DFT results

Compound  Space group  Method  Remark  E_mix (ref. KHCl2 and RbHCl2, both I4/mcm) [meV atom⁻¹]
RbKH2Cl4  I422  hybrid DFT (HSE06)  doubtful: it includes the strain energy of another functional's geometry  3.030